Computed values

When tetragonal Pb₂CsBr₅ [I4/mcm] is calculated with DFT (PBE), the formation energy is -1.27 eV/atom.
When geikielite (MgTiO3) [R-3] is calculated with DFT (LDA), the formation energy is -3.37 eV/atom. Experiment gives it a formation enthalpy of -1572.8 kJ/mol, or -3.2602 eV/atom (geikelite, 298.15 K).
When PbGe3 [P-6m2] is calculated with MACE-MPA-0 (machine-learned potential), the formation energy is 0.16 eV/atom.
We ran vdW-DF-cx on a 2D sheet of MoHfSe₄ and found that its formation energy is -0.76 eV/atom.
When CuPt-ordered GaP₀.₅As₀.₅ is calculated with PBE+D3(BJ) (remark: doubtful: it includes the strain energy of another functional's geometry), the formation energy is -0.34 eV/atom.
We ran DFT (PBEsol) on PtGe₃SSe₃ [R3m] (remark: doubtful: it includes the strain energy of another functional's geometry) and found that its formation energy is -0.17 eV/atom.
We ran TPSS on Ni₃IrSi₈ [P4/mmm] (remark: doubtful: it includes the strain energy of another functional's geometry) and found that its formation energy is -0.39 eV/atom.
We ran DFT (PBE) on Ga2CS [P3m1] and found that its formation energy is -0.03 eV/atom.
When ZrHfCN [Pm] is calculated with DFT (LDA) (remark: doubtful: it includes the strain energy of another functional's geometry), the formation energy is -1.64 eV/atom.
When Pb3HfTi2O9 [Pmm2] is calculated with SevenNet-l3i5 (machine-learned potential), the formation energy is -2.40 eV/atom.
When FePb3S4 [Cmmm] is calculated with SevenNet-0 (machine-learned potential), the formation energy is -0.33 eV/atom.
We ran LAK on TiC₃O₈ [C2/m] (remark: doubtful: it includes the strain energy of another functional's geometry) and found that its formation energy is -0.23 eV/atom.
When W₄PI [P4mm] is calculated with DFT (PBE) (remark: doubtful: it includes the strain energy of another functional's geometry), the formation energy is 0.27 eV/atom.
When ordered Ge₀.₈₁₂₅Si₀.₁₈₇₅ [Cm] is calculated with DFT (PBE) (remark: doubtful: it includes the strain energy of another functional's geometry), the formation energy is 0.04 eV/atom.
When Zn₃PAs [Pmm2] is calculated with PBE+D3 (remark: doubtful: it includes the strain energy of another functional's geometry), the formation energy is -0.10 eV/atom.
When Sn₂CaSrO₆ [P4/mmm] is calculated with DFT (PBE), the formation energy is -2.12 eV/atom.
When Hf2TiNbN4 [Pmmm] is calculated with LAK (remark: doubtful: it includes the strain energy of another functional's geometry), the formation energy is -1.61 eV/atom.
We ran DFT (r2SCAN) on LiCdGa2 [P2/m] and found that its formation energy is -0.11 eV/atom.
When SnSeN₂S [I4̄m2] is calculated with DFT (PBE), the formation energy is 0.82 eV/atom.
When InSbSeTe₂ [Cm] is calculated with PET-OMat-S (machine-learned potential), the formation energy is -0.24 eV/atom.
When corundum-type In2O3 [R-3c] is calculated with DFT (LDA), the formation energy is -1.80 eV/atom. As measured, In2O3 (R-3c) has a formation enthalpy of -925.92 kJ/mol, or -1.9193 eV/atom (α, 298 K).
When B₄P₃N [P4̄3m] is calculated with PET-OMAD-S (machine-learned potential), the formation energy is -0.35 eV/atom.
We ran rev-vdW-DF2 on SnMo₃Te₈ [P6̄m2] and found that its formation energy is -0.16 eV/atom.
We ran DFT (r2SCAN) on Al₂B₄N₃Sb₃ [P3m1] (remark: doubtful: it includes the strain energy of another functional's geometry) and found that its formation energy is 0.46 eV/atom.
When VSiO₄ [I4₁md] is calculated with DFT (LDA), the formation energy is -3.02 eV/atom.
We ran PBE+U on Al₆Zn₂GdMg₄ [Immm] and found that its formation energy is -0.04 eV/atom.
We ran DFT (PBE) on ordered Hf₀.₅Ti₀.₅B [Pmc2₁] (remark: doubtful: it includes the strain energy of another functional's geometry) and found that its formation energy is -0.76 eV/atom.
We ran LAK on Sn2GeSi [P-4m2] and found that its formation energy is 0.11 eV/atom.
When Ga2Ge4O11 [P-1] is calculated with PBEsol+D3(BJ) (remark: doubtful: it includes the strain energy of another functional's geometry), the formation energy is -1.66 eV/atom.
We ran DFT (LDA) on Ru₄Mn [R3̄m] (remark: doubtful: it includes the strain energy of another functional's geometry) and found that its formation energy is 0.13 eV/atom.
We ran DFT (PBE) on Co₃MnSmB [P6/mmm] and found that its formation energy is -0.26 eV/atom.
When InZn₂LaAs [P4/nmm] is calculated with DFT (PBE), the formation energy is -0.44 eV/atom.